Simulation summary

Task: estimate the r²SCAN result for a pair made of a substitutional N impurity at the S site and a substitutional Ta impurity at the W site (N_{S}–Ta_{W}) in 2H-tungsten(IV) sulfide (space group P63/mmc) (2H structure, lattice parameters fixed at measured values, net charge 0) (remark: such values missed their lab check, which had only other elements).
Answer: S 2p ΔBE (initial state, defective minus perfect crystal, 2-atom average at 4.0 Å from the defect center) -0.14 eV and W 4f binding energy shift relative to defect-free bulk in the initial-state approximation (single atom 4.1 Å from the defect centre) -0.12 eV